Calculations on ZnO (space group P6₃mc, #186) (wurtzite, uniaxial tension along [21̄1̄3], all other stress components relaxed) with r²SCAN yield a min. phonon freq. (17.5% tensile strain, small-supercell q-points, excl. Γ acoustic modes, imaginary if < 0) of 1.62 THz.